DFT results

- LuOs2Sn (Fm-3m, #225): DFT-r2SCAN formation energy per atom 0.0 eV atom⁻¹